First-principles data

Task: estimate the r2SCAN molecular dynamics result for the recoil ejection of SiF from the surface of initially bare Si(100), with buckled dimers (p(2×2)), then modified (added HF: 1.7 per nm²) (kick along the outward normal to the group SiF as a whole, which has 3 Si-Si bonds to the surface and whose Si lies 1.50 Å below the highest atom, 1.18 nm² cell at 0 K, one trajectory after a recoil of 8.453 eV).
Answer: force pulling the SiF fragment back toward the surface at 101.8 fs 0.76 eV/Å, force pulling the SiF fragment back toward the surface at 127.3 fs 0.46 eV/Å and force pulling the SiF fragment back toward the surface at 157.3 fs 0.25 eV/Å